Ba2Au4SnSb3 (P-4m2, tetragonal) by r2SCAN+rVV10 => NN Au–Sb separation 2.71 Å, NN Au–Sn separation 2.82 Å, NN Ba–Au separation 3.59 Å
Rb2Pd3HfS6 (Fmmm, orthorhombic) by r2SCAN => NN Pd–S separation 2.34 Å, NN Hf–S separation 2.56 Å, NN Rb–S separation 3.27 Å
MnFe(BO3)2 (P-1, triclinic) by r2SCAN+U => NN B–O separation 1.36 Å, NN Mn–O separation 1.95 Å, NN Fe–O separation 1.97 Å
NaInP2S6 (Fdd2, orthorhombic) by r2SCAN+rVV10 => NN P–S separation 2.02 Å, NN In–S separation 2.58 Å, NN Na–S separation 2.85 Å
RbK2MnS4 (I-42m, tetragonal) by r2SCAN+rVV10 => NN Mn–S separation 2.11 Å, NN K–S separation 3.03 Å, NN Rb–S separation 3.40 Å
Re2OBr8 (P-1, triclinic) by r2SCAN+rVV10 => NN Re–O separation 1.82 Å, NN Re–Br separation 2.43 Å
vanadium diantimonide (Fddd, orthorhombic) by r2SCAN => NN V–Sb separation 2.83 Å
BaZrO3 (Imma) by r2SCAN => NN Zr–O separation 2.10 Å, NN Ba–O separation 2.92 Å
Ti4Nb2In3N3 (C2/c) by r2SCAN => NN Ti–N separation 2.07 Å, NN Nb–N separation 2.15 Å, NN Nb–In separation 2.98 Å
KBa2Ga2F11 (I4/mmm, tetragonal) by r2SCAN => NN Ga–F separation 1.86 Å, NN Ba–F separation 2.78 Å, NN K–F separation 2.99 Å
LaCuAlGe2 (I-4m2, tetragonal) by r2SCAN => NN Al–Ge separation 2.54 Å, NN Cu–Ge separation 2.54 Å, NN La–Ge separation 3.22 Å
Ca2InSbN (P4/mmm, tetragonal) by r2SCAN => NN In–N separation 2.31 Å, NN Ca–N separation 2.45 Å, NN Ca–Sb separation 3.37 Å